{"formula": "a-InGaZnO₄ (low density, 5.24 g/cc)", "case": "O atom (bonded to 2 In, 1 Ga and 1 Zn; 3.03 Å from the defect) at interstitial H (charge +1; as a hydroxyl; nearest metals Ga at 2.3 Å, Zn at 2.6 Å, Zn at 2.8 Å, Ga at 3.3 Å and In at 3.5 Å)", "xc": "LAK on r2SCAN geometries", "remark": "such values missed their lab check; a learned potential made the glass; the sign means little, as η is near 1", "nuclear quadrupole coupling constant C_Q of ¹⁷O [MHz]": 1.62}